First-principles data

| Crystal | Symmetry | Theory | Average distance between Ag and its 12 nearest neighbours [Å] | Average distance between Au and its 12 nearest neighbours [Å] |
|---|---|---|---|---|
| intermetallic Ag₃AuSn | Cm | r2SCAN | 2.971 | 2.972 |
| intermetallic AgAu₅In | Cm | r2SCAN | 2.934 | 2.941 |